Computed values

Within HSE06 ΔSCF on r2SCAN+rVV10 geometries, a surface Ga atom (bonded to 3 O, and to F of the adsorbate; 1.6 Å below the adsorbate-free surface's top heavy atom) beside reacted F2 (split into F (on Ga and Zn) and F (on Zn)) on bare, unpassivated amorphous InGaZnO$_{4}$ (coverage 0.86 per nm²) (remark: its lab check passed, but had no case like this; one small patch, and a learned potential made the glass; other products may be lower) is found to have a Ga 2p3/2 binding energy shift relative to the substrate peak of 0.02 eV.